First-principles data

NiPd₂Si₄ in C2/m by DFT-HSE06 -> density of electronic states g(E) within roughly 0.4 eV on either side of the Fermi level 0.238 states/eV per atom
δ-MoN in P63mc, Ge substituting for Mo (site 1 of 2), 1 in 16 by DFT (LDA) -> density of electronic states g(E) within roughly 0.4 eV on either side of the Fermi level 0.458 states/eV per atom